## GeO2 (Ama2), Bi substituting for Ge, 1 in 12
r²SCAN+rVV10 results
net spin moment of the cell: 1 μB
largest spin moment on one atom: 0.281 μB

## RbZn2BO3Br2 (R32, No. 155), Ga at the Zn position, 1 of 8 replaced
r2SCAN results
net spin moment of the cell: 1 μB

## Rb2LiInF6 (Fm-3m, No. 225), Sr at the Rb position, 1 of 8 replaced
r²SCAN+D3(BJ) results
remark: doubtful
net spin moment of the cell: 0.407 μB
largest spin moment on one atom: 0.019 μB

## Rb2CrH5 (P4/mmm, No. 123), neutral Rb monovacancy, 32-site supercell
TM results
remark: not the ground state
net spin moment of the cell: 11 μB
largest spin moment on one atom: 2.711 μB